Relaxed structures from a DFT study of C on N's site at the threading mixed (a+c) dislocation in AlN (P63mc)

They can include metastable forms and reference structures, such as a clean host or a free molecule. Learned potentials proposed many of the starting structures, and made any amorphous part.

The defect in the dipole's cell (Al336CN335, charge +1), relaxed in r2SCAN:
672
Lattice="18.421 -18.8895 1.8583 18.7425 18.8895 -2.6399 0 0 9.9566" pbc="T T T"
N 13.523 11.807 -1.652
N 22.883 11.66 -1.549
Al 27.482 7.243 -1.423
N 19.818 11.702 -1.418
N 16.688 11.754 -1.444
Al 25.931 9.86 -1.279
N 21.543 14.379 -1.277
N 15.267 14.529 -1.317
N 18.448 14.424 -1.231
Al 26.064 4.589 -1.061
Al 24.429 7.215 -1.09
Al 13.495 9.937 -1.121
Al 15.111 7.201 -0.985
Al 22.868 9.877 -1.004
Al 24.453 12.524 -1.025
N 20.378 17.099 -0.966
Al 23.033 4.525 -0.852
Al 18.257 7.215 -0.879
Al 21.363 7.205 -0.913
Al 16.649 9.924 -0.922
Al 19.781 9.898 -0.886
Al 15.128 12.673 -0.891
N 17.295 17.159 -0.945
Al 27.892 2.047 -0.794
Al 16.836 4.513 -0.794
Al 19.958 4.519 -0.772
Al 18.291 12.604 -0.777
Al 21.397 12.572 -0.819
Al 31.41 1.262 -0.679
Al 24.841 1.864 -0.693
Al 34.489 0.987 -0.634
Al 18.684 1.818 -0.582
Al 21.769 1.821 -0.612
Al 16.945 15.342 -0.575
Al 20.058 15.286 -0.566
Al 29.576 -0.449 -0.539
Al 26.618 -0.75 -0.418
N 31.869 4.678 -0.322
Al 18.9 18.013 -0.26
Al 28.473 -3.291 -0.149
Al 9.439 0.446 -0.066
Al 33.413 3.711 -0.1
N 7.096 4.411 -0.007
Al 6.548 0.774 0.06
Al 3.489 0.865 0.069
Al 27.188 -6.251 0.179
Al 13.179 -3.684 0.23
N 28.977 4.651 0.31
N 8.837 7.096 0.315
C 30.276 -4.069 0.425
Al 5.428 3.533 0.394
N 10.376 4.265 0.489
N 27.433 7.256 0.457
N 10.41 9.908 0.483
N 8.711 -4.666 0.625
Al 8.62 3.425 0.609
N 25.891 9.885 0.605
Al 11.764 -6.371 0.7
Al 30.335 -6.165 0.655
Al 30.549 3.896 0.713
Al 7.195 6.2 0.709
N 11.967 7.11 0.672
N 7.164 -7.273 0.783
N 26.051 4.562 0.819
N 24.409 7.214 0.796
N 13.525 9.932 0.797
Al 29.012 6.412 0.87
N 15.128 7.188 0.928
N 22.844 9.891 0.888
N 24.404 12.562 0.863
Al 10.253 -9.017 0.966
Al 10.266 -3.876 0.988
N 32.653 -1.543 0.95
N 13.681 4.407 0.973
N 23.047 4.507 1.041
N 18.268 7.208 1.025
N 21.363 7.201 0.982
Al 27.466 9.013 1.029
N 16.66 9.924 0.985
N 19.774 9.906 1.013
N 15.152 12.673 1.021
N 27.948 1.961 1.091
N 16.858 4.492 1.114
N 19.977 4.504 1.128
Al 10.363 6.113 1.056
N 18.28 12.622 1.126
N 21.365 12.598 1.077
Al 8.738 -6.414 1.194
N 5.81 -4.574 1.163
Al 32.231 -3.341 1.202
N 31.439 1.403 1.218
N 24.886 1.819 1.208
Al 11.941 8.956 1.223
N 29.58 -0.496 1.321
N 34.502 1.045 1.273
N 12.505 1.606 1.333
N 15.613 1.759 1.316
N 18.711 1.798 1.321
N 21.801 1.799 1.289
Al 25.978 6.352 1.295
N 20.012 15.32 1.335
N 16.919 15.36 1.333
Al 27.618 3.752 1.37
Al 13.559 6.249 1.433
Al 24.403 8.989 1.364
Al 13.542 11.744 1.421
N 7.789 -1.97 1.499
N 20.538 -0.911 1.525
N 23.627 -0.905 1.499
N 26.697 -0.847 1.475
Al 12.164 3.432 1.549
Al 22.926 6.307 1.537
Al 15.082 9.009 1.485
Al 22.904 11.654 1.539
N 4.717 -1.836 1.608
N 11.323 -1.333 1.634
N 14.359 -0.999 1.634
N 17.449 -0.922 1.566
Al 34.276 -0.779 1.638
Al 24.616 3.634 1.627
Al 16.717 6.309 1.607
Al 19.839 6.31 1.635
Al 18.221 9.01 1.594
Al 21.329 8.99 1.554
Al 16.696 11.72 1.623
N 18.852 18.052 1.638
N 22.322 -14.389 1.716
N 19.205 -14.338 1.728
Al 7.374 -3.75 1.724
N 19.257 -3.616 1.749
N 22.367 -3.62 1.725
Al 15.326 3.577 1.722
Al 21.552 3.61 1.745
Al 19.825 11.686 1.661
N 25.528 -3.597 1.781
N 28.858 -3.533 1.777
Al 31.333 -0.473 1.755
N 9.413 0.479 1.796
Al 18.455 3.61 1.775
N 33.385 3.795 1.771
Al 18.448 14.391 1.846
Al 21.537 14.356 1.807
Al 15.306 14.452 1.755
N 16.151 -14.268 1.88
N 20.934 -11.685 1.873
N 24.082 -11.737 1.936
N 22.555 -9.018 1.935
N 20.949 -6.317 1.871
N 24.08 -6.32 1.908
N 16.181 -3.636 1.86
N 6.557 0.815 1.949
Al 23.383 0.917 1.922
Al 26.495 1.004 1.859
Al 29.602 1.444 1.908
Al 18.834 -17.98 1.955
N 17.836 -11.643 1.968
N 19.434 -8.99 1.956
N 17.848 -6.309 1.957
Al 4.383 -3.645 1.982
Al 14.132 0.829 2.012
N 3.508 0.895 1.967
Al 17.204 0.894 1.989
Al 20.29 0.904 1.968
Al 33.048 2.016 2.034
N 16.344 -8.979 2.124
N 25.7 -9.028 2.063
N 27.239 -6.276 2.09
N 13.155 -3.76 2.097
Al 28.359 -1.609 2.11
Al 17.289 17.121 2.133
Al 20.36 17.071 2.112
Al 20.73 -15.298 2.217
N 14.767 -11.606 2.237
N 14.78 -6.342 2.179
Al 19.027 -1.804 2.203
Al 22.115 -1.8 2.172
Al 25.214 -1.761 2.172
Al 11.173 0.517 2.181
Al 17.662 -15.256 2.295
Al 15.954 -1.827 2.28
Al 9.488 -1.498 2.336
Al 6.338 -1.021 2.282
Al 3.236 -0.926 2.341
N 5.452 3.57 2.301
Al 19.374 -12.58 2.45
Al 22.473 -12.619 2.428
N 13.266 -8.971 2.439
Al 17.747 -4.507 2.448
Al 20.826 -4.507 2.37
Al 23.954 -4.5 2.389
Al 12.904 -1.97 2.393
Al 20.985 -9.902 2.511
Al 19.409 -7.198 2.52
Al 22.512 -7.211 2.49
Al 27.164 -4.451 2.49
N 8.636 3.433 2.5
N 30.405 3.7 2.483
Al 16.319 -12.532 2.635
Al 17.902 -9.877 2.614
Al 24.106 -9.934 2.559
Al 25.651 -7.202 2.598
N 11.713 -6.341 2.579
N 30.423 -6.183 2.572
Al 14.722 -4.552 2.648
N 7.224 6.222 2.618
N 11.724 -11.595 2.653
Al 16.347 -7.202 2.686
Al 8.191 1.587 2.656
Al 5.108 1.739 2.662
Al 2.027 1.802 2.666
Al 27.245 -9.96 2.765
N 10.202 -8.994 2.846
N 10.141 -3.659 2.76
Al 31.955 4.611 2.795
N 28.954 6.368 2.75
Al 14.84 -9.851 2.87
Al 28.804 -7.155 2.91
N 27.42 8.986 2.912
Al 13.295 -12.477 3.023
Al 13.295 -7.206 3.002
N 10.418 6.12 2.979
N 8.684 -6.361 3.073
Al 11.701 -4.552 3.095
N 32.231 -3.413 3.078
Al 7.099 4.369 3.055
N 11.972 8.954 3.14
Al 30.595 -4.373 3.154
N 27.521 3.666 3.238
N 25.926 6.314 3.182
Al 11.787 -9.849 3.254
N 13.585 6.239 3.343
N 24.366 8.97 3.253
N 13.542 11.78 3.336
Al 10.26 -7.245 3.441
N 12.144 3.445 3.441
Al 29.079 4.629 3.424
N 22.887 6.281 3.431
Al 8.806 7.077 3.376
N 15.091 9.016 3.397
N 22.885 11.659 3.429
N 34.232 -0.759 3.53
N 24.554 3.588 3.518
N 16.71 6.298 3.512
N 19.814 6.293 3.536
N 18.216 9.011 3.497
N 21.308 8.984 3.45
Al 10.376 9.889 3.549
N 16.7 11.741 3.532
N 7.275 -3.665 3.59
N 31.313 -0.532 3.626
N 15.303 3.558 3.629
N 21.505 3.577 3.644
Al 10.419 4.287 3.574
Al 27.481 7.243 3.556
N 19.822 11.699 3.56
Al 8.83 -4.624 3.742
N 18.421 3.585 3.679
Al 11.948 7.114 3.733
Al 25.931 9.86 3.699
N 21.545 14.378 3.702
N 15.3 14.494 3.671
N 23.336 0.875 3.823
N 26.445 0.94 3.758
N 29.542 1.316 3.791
N 18.457 14.419 3.751
N 18.851 -17.947 3.856
Al 7.214 -7.255 3.881
N 4.316 -3.6 3.874
N 14.105 0.796 3.907
N 17.169 0.861 3.889
N 20.248 0.87 3.868
N 33.027 2.054 3.915
Al 26.065 4.583 3.918
Al 24.43 7.213 3.888
Al 13.498 9.926 3.868
N 28.289 -1.753 4.005
Al 32.65 -1.653 4.013
Al 13.658 4.446 4.034
Al 15.112 7.196 3.995
Al 22.869 9.876 3.974
Al 24.453 12.524 3.954
N 17.295 17.148 4.036
N 20.378 17.097 4.014
N 20.746 -15.269 4.12
N 18.987 -1.838 4.102
N 22.078 -1.836 4.072
N 25.177 -1.807 4.067
N 11.154 0.549 4.056
Al 23.036 4.521 4.126
Al 18.259 7.212 4.1
Al 21.365 7.203 4.065
Al 16.654 9.916 4.057
Al 19.783 9.896 4.093
Al 15.141 12.645 4.091
N 17.666 -15.222 4.191
N 15.913 -1.865 4.176
N 9.43 -1.389 4.24
N 6.279 -0.966 4.185
N 3.18 -0.88 4.242
Al 27.9 2.032 4.194
Al 16.837 4.511 4.185
Al 19.959 4.517 4.206
Al 18.296 12.599 4.202
Al 21.399 12.571 4.159
N 19.373 -12.558 4.346
N 22.487 -12.594 4.33
Al 5.827 -4.597 4.261
N 17.706 -4.534 4.342
N 20.798 -4.529 4.27
N 23.938 -4.521 4.292
N 12.884 -2.025 4.272
Al 34.494 0.989 4.346
Al 31.413 1.243 4.317
Al 24.852 1.85 4.284
N 20.981 -9.893 4.41
N 19.387 -7.206 4.416
N 22.507 -7.217 4.394
N 27.162 -4.444 4.418
Al 29.589 -0.505 4.419
Al 12.505 1.67 4.404
Al 15.594 1.788 4.39
Al 18.686 1.817 4.397
Al 21.774 1.819 4.365
Al 16.95 15.33 4.41
Al 20.06 15.284 4.414
N 16.301 -12.507 4.521
N 17.881 -9.869 4.506
N 24.12 -9.925 4.467
N 25.667 -7.206 4.51
N 14.661 -4.587 4.533
Al 26.675 -0.815 4.537
N 8.14 1.652 4.547
Al 17.374 -17.03 4.581
N 16.305 -7.214 4.575
Al 7.737 -2.045 4.598
Al 17.429 -0.898 4.643
Al 20.512 -0.891 4.601
Al 23.595 -0.878 4.577
N 1.981 1.844 4.565
N 5.066 1.787 4.561
N 27.274 -9.962 4.681
Al 4.69 -1.869 4.686
Al 11.294 -1.215 4.73
Al 14.344 -0.957 4.71
N 31.873 4.688 4.657
Al 18.897 18.009 4.719
Al 19.245 -14.369 4.811
Al 22.344 -14.418 4.79
N 14.8 -9.859 4.757
N 28.827 -7.156 4.819
Al 19.238 -3.598 4.827
Al 22.334 -3.6 4.795
Al 25.468 -3.566 4.828
N 13.246 -12.5 4.902
N 13.239 -7.233 4.886
Al 20.936 -6.305 4.949
Al 16.178 -3.61 4.945
Al 9.44 0.446 4.912
Al 33.413 3.713 4.877
Al 16.213 -14.302 4.974
Al 24.075 -11.752 5.005
Al 20.948 -11.698 4.951
Al 19.443 -8.988 5.037
Al 22.546 -9.018 5.009
Al 17.852 -6.296 5.04
Al 24.051 -6.309 4.982
N 11.618 -4.631 4.964
N 30.395 -4.308 5.021
Al 6.549 0.774 5.038
Al 3.492 0.866 5.047
N 7.096 4.411 4.971
Al 17.871 -11.655 5.055
N 11.739 -9.874 5.135
Al 25.676 -9.034 5.13
Al 28.667 -3.471 5.085
Al 16.371 -8.976 5.213
Al 27.193 -6.26 5.161
Al 13.18 -3.684 5.208
Al 14.821 -11.626 5.329
N 10.201 -7.276 5.32
Al 14.801 -6.321 5.273
N 28.965 4.662 5.284
N 8.837 7.097 5.293
Al 5.429 3.534 5.372
N 27.43 7.26 5.435
Al 13.31 -8.981 5.533
N 10.376 4.266 5.468
N 10.403 9.915 5.463
Al 30.351 -6.165 5.563
N 8.711 -4.666 5.603
Al 8.62 3.426 5.588
N 25.889 9.887 5.584
Al 11.764 -6.371 5.678
Al 30.542 3.928 5.683
Al 7.194 6.201 5.688
N 11.965 7.115 5.651
Al 11.783 -11.619 5.752
N 7.165 -7.273 5.761
N 26.048 4.565 5.798
N 24.408 7.215 5.774
N 13.509 9.955 5.783
N 24.402 12.563 5.841
Al 10.252 -9.016 5.944
N 32.628 -1.615 5.928
Al 29.009 6.42 5.85
N 15.124 7.195 5.907
N 22.842 9.892 5.866
Al 10.267 -3.875 5.967
N 13.681 4.409 5.951
N 23.044 4.509 6.018
Al 10.363 6.116 6.035
N 18.266 7.21 6.004
N 21.361 7.203 5.96
Al 27.465 9.017 6.008
N 16.656 9.928 5.964
N 19.771 9.908 5.992
N 15.136 12.67 5.997
N 5.811 -4.574 6.142
Al 32.234 -3.428 6.129
N 27.947 1.964 6.075
N 16.857 4.494 6.093
N 19.976 4.506 6.107
N 18.271 12.622 6.104
N 21.36 12.599 6.055
Al 8.738 -6.414 6.172
N 34.5 1.026 6.25
N 31.443 1.355 6.21
N 24.876 1.827 6.182
Al 11.934 8.964 6.203
N 29.552 -0.54 6.287
N 12.505 1.607 6.312
N 15.612 1.76 6.294
N 18.709 1.799 6.299
N 21.797 1.801 6.266
Al 27.617 3.756 6.35
Al 25.976 6.354 6.273
Al 24.402 8.99 6.342
N 19.996 15.319 6.314
N 16.872 15.355 6.312
N 26.668 -0.833 6.431
Al 13.557 6.252 6.411
Al 13.501 11.792 6.388
N 17.327 -16.992 6.478
N 7.789 -1.97 6.477
N 17.447 -0.921 6.544
N 20.533 -0.909 6.502
N 23.613 -0.9 6.476
Al 12.164 3.433 6.526
Al 22.924 6.309 6.515
Al 15.073 9.022 6.462
Al 21.326 8.992 6.533
Al 22.901 11.656 6.518
N 4.717 -1.837 6.587
N 11.323 -1.333 6.612
N 14.359 -0.998 6.612
Al 34.26 -0.803 6.607
Al 24.612 3.638 6.603
Al 16.714 6.312 6.585
Al 19.837 6.312 6.614
Al 18.217 9.013 6.573
Al 16.683 11.726 6.604
Al 19.819 11.689 6.639
N 18.84 18.049 6.616
N 22.323 -14.389 6.694
N 19.206 -14.337 6.707
Al 7.374 -3.75 6.702
N 19.251 -3.616 6.727
N 22.351 -3.618 6.7
N 25.478 -3.592 6.738
Al 31.309 -0.515 6.733
Al 15.325 3.578 6.701
Al 21.55 3.612 6.723
N 33.386 3.783 6.746
Al 15.227 14.449 6.726
N 20.945 -6.317 6.85
N 16.179 -3.636 6.838
N 9.413 0.48 6.774
Al 26.478 1.009 6.82
Al 18.453 3.612 6.753
Al 18.423 14.393 6.822
Al 21.528 14.357 6.785
Al 18.838 -17.978 6.934
N 16.152 -14.267 6.859
N 20.934 -11.686 6.851
N 24.082 -11.737 6.914
N 17.837 -11.643 6.946
N 19.433 -8.991 6.934
N 22.553 -9.019 6.913
N 17.847 -6.309 6.935
N 24.069 -6.32 6.888
N 6.557 0.815 6.928
N 3.508 0.894 6.946
Al 20.287 0.906 6.945
Al 23.377 0.921 6.899
Al 29.602 1.431 6.873
N 25.696 -9.029 7.041
Al 4.383 -3.645 6.961
N 28.635 -3.458 7.011
Al 14.131 0.83 6.99
Al 17.202 0.895 6.967
Al 33.047 2 7.006
N 16.344 -8.978 7.102
N 27.21 -6.262 7.071
N 13.154 -3.76 7.075
Al 22.105 -1.799 7.148
Al 25.193 -1.757 7.137
Al 28.271 -1.577 7.128
Al 17.27 17.12 7.108
Al 20.352 17.071 7.089
Al 20.731 -15.297 7.196
N 14.769 -11.604 7.214
N 14.78 -6.341 7.157
Al 19.023 -1.804 7.181
Al 11.173 0.518 7.159
Al 17.663 -15.255 7.274
Al 20.817 -4.507 7.348
Al 15.953 -1.826 7.258
Al 9.488 -1.497 7.315
Al 6.338 -1.021 7.26
Al 3.235 -0.926 7.32
N 5.452 3.57 7.28
Al 19.374 -12.579 7.428
Al 22.473 -12.619 7.406
N 13.266 -8.97 7.417
Al 17.744 -4.506 7.427
Al 23.928 -4.497 7.359
Al 12.903 -1.97 7.371
N 30.411 3.701 7.445
Al 20.984 -9.903 7.489
Al 24.103 -9.935 7.537
Al 19.407 -7.199 7.498
Al 22.506 -7.213 7.469
N 30.367 -6.111 7.502
Al 27.057 -4.428 7.485
N 8.636 3.433 7.479
Al 16.319 -12.531 7.613
N 11.724 -11.592 7.632
Al 17.901 -9.877 7.592
Al 25.639 -7.204 7.577
N 11.713 -6.341 7.557
Al 14.72 -4.552 7.627
Al 8.191 1.587 7.634
Al 5.108 1.739 7.64
Al 2.026 1.801 7.644
N 7.224 6.222 7.597
Al 27.241 -9.957 7.744
Al 16.346 -7.201 7.665
N 10.14 -3.658 7.739
N 28.957 6.367 7.73
Al 14.84 -9.85 7.849
N 10.201 -8.993 7.825
Al 31.96 4.604 7.77
Al 28.781 -7.136 7.867
Al 30.279 -4.257 7.944
N 27.42 8.986 7.891
Al 13.298 -12.47 8.003
Al 13.295 -7.205 7.98
N 32.05 -3.489 8.039
Al 7.099 4.369 8.034
N 10.418 6.121 7.957
N 8.683 -6.36 8.051
Al 11.701 -4.551 8.073
N 11.969 8.959 8.119
Al 11.786 -9.847 8.232
N 27.522 3.68 8.214
N 25.925 6.318 8.16
N 24.365 8.972 8.231
N 13.584 6.241 8.321
Al 10.259 -7.244 8.419
N 12.144 3.446 8.418
Al 29.089 4.626 8.404
N 22.885 6.284 8.41
Al 8.806 7.079 8.354
N 15.088 9.023 8.371
N 21.306 8.986 8.429
N 34.208 -0.769 8.498
N 24.55 3.596 8.495
N 16.709 6.301 8.49
N 19.812 6.296 8.514
N 18.212 9.016 8.476
Al 10.373 9.898 8.522
N 7.273 -3.665 8.569
N 31.284 -0.525 8.603
N 15.303 3.559 8.607
N 21.503 3.579 8.622
Al 10.419 4.288 8.552
Al 8.828 -4.624 8.721
N 26.424 0.971 8.725
N 18.42 3.587 8.657
Al 11.947 7.116 8.71
N 18.851 -17.951 8.834
N 20.245 0.871 8.847
N 23.33 0.881 8.802
N 29.541 1.346 8.76
Al 7.212 -7.253 8.859
N 4.31 -3.6 8.853
N 14.104 0.796 8.885
N 17.167 0.862 8.867
N 33.031 2.054 8.886
N 22.068 -1.834 9.05
N 25.16 -1.794 9.044
N 28.211 -1.588 9.009
Al 32.616 -1.632 9.01
N 11.153 0.55 9.035
Al 13.657 4.447 9.012
N 20.746 -15.27 9.098
N 18.983 -1.838 9.08
N 17.666 -15.227 9.169
Al 5.823 -4.596 9.239
N 20.79 -4.53 9.249
N 15.912 -1.865 9.155
N 9.428 -1.389 9.218
N 6.277 -0.966 9.163
N 3.174 -0.881 9.22
N 19.372 -12.56 9.325
N 22.487 -12.595 9.309
N 17.703 -4.535 9.321
N 23.915 -4.518 9.27
N 12.883 -2.025 9.251
N 20.981 -9.894 9.389
N 24.119 -9.925 9.445
N 19.385 -7.207 9.395
N 22.504 -7.218 9.373
N 27.06 -4.435 9.393
Al 12.504 1.67 9.382
Al 15.594 1.789 9.368
N 16.3 -12.511 9.499
N 17.881 -9.87 9.485
N 25.663 -7.205 9.49
N 14.66 -4.587 9.511
N 8.139 1.652 9.525
N 1.978 1.843 9.543
N 5.065 1.787 9.539
Al 17.371 -17.037 9.558
N 16.304 -7.215 9.554
Al 7.736 -2.045 9.576
Al 17.427 -0.897 9.621
Al 20.506 -0.89 9.58
Al 23.58 -0.873 9.555
N 27.273 -9.96 9.66
N 14.8 -9.86 9.735
Al 4.686 -1.869 9.664
Al 11.293 -1.215 9.708
Al 14.343 -0.956 9.688
Al 19.245 -14.371 9.789
Al 22.344 -14.419 9.768
N 28.827 -7.142 9.786
Al 19.233 -3.598 9.806
Al 22.32 -3.599 9.776
Al 25.42 -3.552 9.826
N 13.249 -12.503 9.881
Al 20.947 -11.699 9.93
N 13.239 -7.233 9.865
Al 20.934 -6.305 9.927
N 11.618 -4.632 9.942
Al 16.176 -3.61 9.924
Al 16.212 -14.307 9.95
Al 24.075 -11.752 9.983
Al 17.871 -11.657 10.033
Al 19.442 -8.989 10.015
Al 22.545 -9.019 9.987
Al 17.851 -6.296 10.019
Al 24.048 -6.307 9.96
N 11.739 -9.874 10.114
Al 25.675 -9.032 10.109
Al 16.37 -8.977 10.192
Al 14.823 -11.628 10.309
N 10.201 -7.276 10.299
Al 14.8 -6.321 10.251
Al 13.31 -8.982 10.512
Al 11.786 -11.62 10.731
N 17.323 -16.996 11.455
